First-principles data

According to HSE06, YbIr [No. 221] (remark: doubtful) has a mean density of states in a window of roughly ±0.2 eV centred on E_F of 1.556 states/eV per atom. According to r²SCAN, a Hf5NbIn2(100) slab [No. 139] (6.5 Å thick film) has a mean density of states in a window of roughly ±0.2 eV centred on E_F of 1.029 states/eV per atom.